We ran r²SCAN on Rh₆PtZn [C2/m, no. 12] and found that its bulk resistivity times mean free path along the axis where the product is largest is 13.4 ×10⁻¹⁶ Ω m².